| Compound | Symmetry | System | Theory | Remark | Substitutional energy [eV] |
|---|---|---|---|---|---|
| Ti6PtSn2 | P-62m | Pb substituting for Sn, 1 in 6 | SCAN | doubtful: it includes the strain energy of another functional's geometry | 0.6 |
| Pt7In | Fm-3m, #225 | Hg substituting for In (Hg_In), sublattice concentration 1/4 | DFT-r2SCAN | doubtful | 1.6 |
| RuCo2CuAl4 | C2/m | Ir substituting for Co, 1 in 8 | DFT-r2SCAN | - | -0.9 |
| WTi2VC4 | P-1 | Cr substituting for W, 1 in 4 | r2SCAN+rVV10 | doubtful: it includes the strain energy of another functional's geometry | 0.2 |